Relaxed structures from a DFT study of the bcc W(001) / 3.3 O atoms per nm² / bcc W(001) junction

They can include metastable forms and reference structures, such as a clean host or a free molecule. Learned potentials proposed many of the starting structures, and made any amorphous part.

The stack (O2W83), relaxed in r2SCAN under constraints:
85
Lattice="7.0861 0 0 2.8344 8.5033 0 0 0 34" pbc="T T F"
W 4.96 0.709 6.5
W 0.709 2.126 6.5
W 3.543 3.543 6.5
W 6.377 4.96 6.5
W 2.126 6.377 6.5
W 4.96 7.795 6.5
W 0 0 8.084
W 2.834 1.417 8.084
W 5.669 2.834 8.084
W 1.417 4.252 8.084
W 4.252 5.669 8.084
W 7.086 7.086 8.084
W 4.96 0.709 9.669
W 0.709 2.126 9.669
W 3.543 3.543 9.669
W 6.377 4.96 9.669
W 2.126 6.377 9.669
W 4.96 7.795 9.669
W 2.83 1.41 11.243
W 5.672 2.837 11.249
W 8.487 4.241 11.247
W 4.242 5.654 11.24
W 7.102 7.093 11.228
W 0.02 0 11.257
W 4.996 0.74 12.823
W 0.706 2.11 12.84
W 3.519 3.512 12.835
W 6.358 4.954 12.819
W 9.198 6.376 12.818
W 4.984 7.813 12.81
W 2.845 1.41 14.436
W 5.662 2.819 14.433
W 8.437 4.2 14.42
O 5.686 6.33 14.354
W 7.34 7.265 14.407
W 0.134 0.021 14.482
W 3.97 5.529 14.477
W 4.977 0.724 16.043
W 0.73 2.128 16.018
W 3.512 3.501 16.044
W 6.371 4.923 16.044
O 3.819 7.213 16
W 9.059 6.298 16.056
W 2.838 1.385 17.608
W 5.675 2.835 17.612
W 8.476 4.225 17.624
W 4.269 5.702 17.594
W 7.073 7.095 17.627
W 2.908 8.495 17.582
W 4.97 0.697 19.188
W 0.711 2.103 19.188
W 3.544 3.534 19.178
W 6.361 4.96 19.19
W 9.203 6.372 19.178
W 4.981 7.794 19.201
W 2.837 1.408 20.777
W 5.671 2.821 20.764
W 1.419 4.242 20.77
W 4.252 5.656 20.768
W 7.094 7.077 20.78
W 2.834 8.492 20.763
W 4.964 0.701 22.349
W 0.711 2.118 22.346
W 3.545 3.533 22.345
W 6.379 4.949 22.348
W 2.129 6.366 22.347
W 4.962 7.785 22.346
W 2.837 1.406 23.928
W 5.671 2.823 23.928
W 1.42 4.24 23.928
W 4.254 5.657 23.928
W 7.088 7.074 23.928
W 2.837 8.492 23.928
W 4.963 0.697 25.513
W 0.711 2.114 25.513
W 3.545 3.531 25.513
W 6.38 4.949 25.513
W 2.128 6.366 25.513
W 4.963 7.783 25.513
W 2.837 1.406 27.097
W 5.671 2.823 27.097
W 1.42 4.24 27.097
W 4.254 5.657 27.097
W 7.088 7.074 27.097
W 2.837 8.492 27.097

One of the parted halves (O2W36), relaxed in r2SCAN with the first 18 atoms held:
38
Lattice="7.0861 0 0 2.8344 8.5033 0 0 0 34" pbc="T T F"
W 2.834 1.415 23.876
W 5.668 2.833 23.876
W 1.417 4.25 23.876
W 4.251 5.667 23.876
W 7.085 7.084 23.876
W 2.834 8.501 23.876
W 4.96 0.707 25.461
W 0.708 2.124 25.461
W 3.542 3.541 25.461
W 6.377 4.958 25.461
W 2.125 6.376 25.461
W 4.96 7.793 25.461
W 2.834 1.415 27.045
W 5.668 2.833 27.045
W 1.417 4.25 27.045
W 4.251 5.667 27.045
W 7.085 7.084 27.045
W 2.834 8.501 27.045
O 4.284 2.031 17.841
O 7.028 3.636 17.84
W 7.84 2.475 19.128
W 3.505 3.214 19.13
W 4.889 0.765 19.176
W 6.387 4.884 19.183
W 9.195 6.496 19.314
W 5.035 7.657 19.311
W 0.025 0.019 20.642
W 5.666 2.834 20.749
W 4.218 5.653 20.655
W 7.093 7.074 20.714
W 2.827 1.376 20.75
W 8.51 4.292 20.75
W 4.966 0.698 22.316
W 0.708 2.126 22.309
W 3.54 3.538 22.311
W 6.371 4.965 22.319
W 2.137 6.397 22.34
W 4.952 7.774 22.334

One of the parted halves (OW47), relaxed in r2SCAN with the first 18 atoms held:
48
Lattice="7.0861 0 0 2.8344 8.5033 0 0 0 34" pbc="T T F"
W 4.96 0.709 6.5
W 0.709 2.126 6.5
W 3.543 3.543 6.5
W 6.377 4.96 6.5
W 2.126 6.377 6.5
W 4.96 7.795 6.5
W 0 0 8.084
W 2.834 1.417 8.084
W 5.669 2.834 8.084
W 1.417 4.252 8.084
W 4.252 5.669 8.084
W 7.086 7.086 8.084
W 4.96 0.709 9.669
W 0.709 2.126 9.669
W 3.543 3.543 9.669
W 6.377 4.96 9.669
W 2.126 6.377 9.669
W 4.96 7.795 9.669
W 0 0.001 11.25
W 2.835 1.417 11.241
W 5.671 2.837 11.242
W 4.251 5.668 11.246
W 7.087 7.086 11.24
W 1.419 4.252 11.253
W 4.963 0.707 12.834
W 0.711 2.121 12.826
W 3.547 3.536 12.832
W 6.377 4.963 12.824
W 9.213 6.383 12.822
W 4.953 7.797 12.834
W 7.088 0.013 14.423
W 2.837 1.401 14.384
W 5.683 2.825 14.386
W 1.417 4.25 14.414
W 4.238 5.667 14.398
W 7.076 7.107 14.381
W 4.955 0.705 16.037
W 0.717 2.132 16.023
W 3.549 3.504 15.977
W 6.389 4.971 15.963
W 9.197 6.395 15.965
W 4.952 7.788 16.029
W 2.874 1.363 17.376
W 5.762 3.041 17.41
W 6.959 7.022 17.385
W 4.141 5.472 17.536
W 1.53 4.376 17.571
O 2.815 4.976 18.865

One of the parted halves (OW36), relaxed in r2SCAN with the first 18 atoms held:
37
Lattice="7.0861 0 0 2.8344 8.5033 0 0 0 34" pbc="T T F"
W 2.834 1.415 23.876
W 5.668 2.833 23.876
W 1.417 4.25 23.876
W 4.251 5.667 23.876
W 7.085 7.084 23.876
W 2.834 8.501 23.876
W 4.96 0.707 25.461
W 0.708 2.124 25.461
W 3.542 3.541 25.461
W 6.377 4.958 25.461
W 2.125 6.376 25.461
W 4.96 7.793 25.461
W 2.834 1.415 27.045
W 5.668 2.833 27.045
W 1.417 4.25 27.045
W 4.251 5.667 27.045
W 7.085 7.084 27.045
W 2.834 8.501 27.045
O 1.415 0.699 17.767
W 0.996 2.04 19.088
W 4.671 7.862 19.084
W 4.96 0.71 19.329
W 3.283 3.624 19.259
W 6.378 4.971 19.307
W 2.385 6.284 19.258
W 7.046 0 20.723
W 2.875 1.411 20.723
W 5.694 2.83 20.656
W 8.458 4.288 20.735
W 4.295 5.626 20.738
W 7.06 7.088 20.66
W 7.79 2.128 22.288
W 3.546 3.539 22.314
W 6.377 4.959 22.349
W 9.207 6.377 22.314
W 4.963 7.789 22.289
W 4.961 0.707 22.351

One of the parted halves (W47), relaxed in r2SCAN with the first 18 atoms held:
47
Lattice="7.0861 0 0 2.8344 8.5033 0 0 0 34" pbc="T T F"
W 4.96 0.709 6.5
W 0.709 2.126 6.5
W 3.543 3.543 6.5
W 6.377 4.96 6.5
W 2.126 6.377 6.5
W 4.96 7.795 6.5
W 0 0 8.084
W 2.834 1.417 8.084
W 5.669 2.834 8.084
W 1.417 4.252 8.084
W 4.252 5.669 8.084
W 7.086 7.086 8.084
W 4.96 0.709 9.669
W 0.709 2.126 9.669
W 3.543 3.543 9.669
W 6.377 4.96 9.669
W 2.126 6.377 9.669
W 4.96 7.795 9.669
W 0 0 11.249
W 2.833 1.417 11.245
W 5.671 2.834 11.244
W 1.417 4.252 11.239
W 4.25 5.669 11.244
W 7.087 7.086 11.245
W 4.963 0.705 12.828
W 0.706 2.116 12.821
W 3.541 3.541 12.826
W 6.38 4.963 12.826
W 2.129 6.387 12.821
W 4.958 7.798 12.828
W 0 0 14.438
W 2.834 1.411 14.405
W 5.676 2.83 14.397
W 1.418 4.252 14.375
W 4.246 5.673 14.397
W 7.088 7.092 14.405
W 4.986 0.704 15.986
W 0.732 2.146 16.018
W 3.516 3.55 15.98
W 6.405 4.953 15.98
W 9.19 6.358 16.017
W 4.935 7.799 15.986
W 3.079 1.377 17.442
W 5.485 2.956 17.434
W 1.418 4.251 17.409
W 4.436 5.546 17.435
W 6.842 7.126 17.442

One of the parted halves (O2W36), relaxed in r2SCAN with the first 18 atoms held:
38
Lattice="7.0861 0 0 2.8344 8.5033 0 0 0 34" pbc="T T F"
W 2.834 1.415 23.876
W 5.668 2.833 23.876
W 1.417 4.25 23.876
W 4.251 5.667 23.876
W 7.085 7.084 23.876
W 2.834 8.501 23.876
W 4.96 0.707 25.461
W 0.708 2.124 25.461
W 3.542 3.541 25.461
W 6.377 4.958 25.461
W 2.125 6.376 25.461
W 4.96 7.793 25.461
W 2.834 1.415 27.045
W 5.668 2.833 27.045
W 1.417 4.25 27.045
W 4.251 5.667 27.045
W 7.085 7.084 27.045
W 2.834 8.501 27.045
O 1.391 0.664 17.821
O 8.561 7.783 17.854
W 1.015 2.024 19.09
W 2.25 6.564 19.083
W 5.02 0.524 19.213
W 3.265 3.681 19.244
W 4.709 7.823 19.156
W 6.38 4.923 19.311
W 5.701 2.823 20.628
W 2.875 1.425 20.727
W 8.46 4.305 20.724
W 4.284 5.614 20.708
W 7.049 7.082 20.717
W 7.076 0.008 20.765
W 4.961 0.715 22.331
W 7.798 2.139 22.298
W 3.551 3.541 22.303
W 9.207 6.372 22.308
W 4.964 7.786 22.311
W 6.361 4.946 22.352

One of the parted halves (O2W42), relaxed in r2SCAN with the first 18 atoms held:
44
Lattice="7.0861 0 0 2.8344 8.5033 0 0 0 34" pbc="T T F"
W 4.96 0.709 6.5
W 0.709 2.126 6.5
W 3.543 3.543 6.5
W 6.377 4.96 6.5
W 2.126 6.377 6.5
W 4.96 7.795 6.5
W 0 0 8.084
W 2.834 1.417 8.084
W 5.669 2.834 8.084
W 1.417 4.252 8.084
W 4.252 5.669 8.084
W 7.086 7.086 8.084
W 4.96 0.709 9.669
W 0.709 2.126 9.669
W 3.543 3.543 9.669
W 6.377 4.96 9.669
W 2.126 6.377 9.669
W 4.96 7.795 9.669
W 5.666 2.837 11.244
W 7.081 7.083 11.249
W 2.837 8.495 11.247
W 2.836 1.418 11.252
W 1.417 4.251 11.254
W 4.253 5.667 11.261
W 4.958 0.716 12.814
W 0.709 2.126 12.82
W 3.56 3.556 12.784
W 6.368 4.958 12.825
W 2.119 6.357 12.836
W 4.959 7.786 12.804
W 2.873 1.416 14.416
W 5.641 2.878 14.422
W 1.458 4.194 14.415
W 7.048 7.069 14.396
W 2.844 8.492 14.366
W 4.219 5.681 14.509
W 3.544 3.577 15.818
W 6.638 4.84 15.874
W 4.911 7.987 15.92
W 5.202 0.667 15.964
W 7.661 1.928 16.035
W 8.905 6.468 16.039
O 1.355 0.711 17.275
O 8.516 7.827 17.306

One of the parted halves (W41), relaxed in r2SCAN with the first 18 atoms held:
41
Lattice="7.0861 0 0 2.8344 8.5033 0 0 0 34" pbc="T T F"
W 2.834 1.415 23.876
W 5.668 2.833 23.876
W 1.417 4.25 23.876
W 4.251 5.667 23.876
W 7.085 7.084 23.876
W 2.834 8.501 23.876
W 4.96 0.707 25.461
W 0.708 2.124 25.461
W 3.542 3.541 25.461
W 6.377 4.958 25.461
W 2.125 6.376 25.461
W 4.96 7.793 25.461
W 2.834 1.415 27.045
W 5.668 2.833 27.045
W 1.417 4.25 27.045
W 4.251 5.667 27.045
W 7.085 7.084 27.045
W 2.834 8.501 27.045
W 3.054 1.377 17.701
W 5.505 2.944 17.708
W 1.416 4.249 17.719
W 4.415 5.558 17.708
W 6.866 7.125 17.7
W 4.98 0.703 19.137
W 0.729 2.141 19.105
W 3.52 3.55 19.14
W 6.4 4.951 19.14
W 9.191 6.36 19.105
W 4.94 7.798 19.137
W 2.832 1.41 20.725
W 5.677 2.827 20.734
W 4.243 5.673 20.734
W 7.088 7.09 20.725
W 2.834 8.502 20.698
W 1.417 4.25 20.751
W 4.963 0.702 22.297
W 0.705 2.115 22.303
W 3.54 3.539 22.296
W 6.379 4.961 22.296
W 2.129 6.385 22.303
W 4.957 7.798 22.297

One of the parted halves (OW47), relaxed in r2SCAN with the first 18 atoms held:
48
Lattice="7.0861 0 0 2.8344 8.5033 0 0 0 34" pbc="T T F"
W 4.96 0.709 6.5
W 0.709 2.126 6.5
W 3.543 3.543 6.5
W 6.377 4.96 6.5
W 2.126 6.377 6.5
W 4.96 7.795 6.5
W 0 0 8.084
W 2.834 1.417 8.084
W 5.669 2.834 8.084
W 1.417 4.252 8.084
W 4.252 5.669 8.084
W 7.086 7.086 8.084
W 4.96 0.709 9.669
W 0.709 2.126 9.669
W 3.543 3.543 9.669
W 6.377 4.96 9.669
W 2.126 6.377 9.669
W 4.96 7.795 9.669
W 2.836 1.418 11.242
W 5.669 2.836 11.238
W 4.25 5.669 11.235
W 7.085 7.085 11.246
W 0 0 11.253
W 1.419 4.253 11.255
W 4.959 0.709 12.835
W 0.708 2.124 12.831
W 3.541 3.54 12.831
W 6.375 4.963 12.834
W 9.212 6.387 12.821
W 4.96 7.802 12.828
W 0.007 0.017 14.411
W 2.846 1.411 14.396
W 5.669 2.818 14.373
W 1.417 4.247 14.424
W 4.243 5.673 14.355
W 7.076 7.095 14.411
W 4.968 0.711 16.04
W 0.726 2.137 16.027
W 3.54 3.534 16.021
W 6.346 4.953 15.982
W 2.134 6.391 15.962
W 4.945 7.807 16.013
W 4.207 5.652 17.333
W 2.885 1.409 17.401
W 5.725 2.809 17.359
W 7.061 6.968 17.518
W 8.435 4.485 17.602
O 7.783 5.755 18.866

One of the parted halves (OW36), relaxed in r2SCAN with the first 18 atoms held:
37
Lattice="7.0861 0 0 2.8344 8.5033 0 0 0 34" pbc="T T F"
W 2.834 1.415 23.876
W 5.668 2.833 23.876
W 1.417 4.25 23.876
W 4.251 5.667 23.876
W 7.085 7.084 23.876
W 2.834 8.501 23.876
W 4.96 0.707 25.461
W 0.708 2.124 25.461
W 3.542 3.541 25.461
W 6.377 4.958 25.461
W 2.125 6.376 25.461
W 4.96 7.793 25.461
W 2.834 1.415 27.045
W 5.668 2.833 27.045
W 1.417 4.25 27.045
W 4.251 5.667 27.045
W 7.085 7.084 27.045
W 2.834 8.501 27.045
O 6.376 1.416 17.777
W 5.037 0.958 19.085
W 0.633 1.876 19.084
W 3.389 3.233 19.227
W 5.105 8.104 19.229
W 6.306 5.048 19.306
W 2.2 6.281 19.307
W 5.658 2.877 20.715
W 8.495 4.247 20.654
W 4.252 5.667 20.686
W 7.092 7.086 20.652
W 2.843 8.459 20.715
W 2.834 1.416 20.814
W 4.972 0.711 22.305
W 7.781 2.12 22.305
W 3.539 3.559 22.321
W 6.386 4.968 22.334
W 9.202 6.366 22.333
W 4.964 7.776 22.321
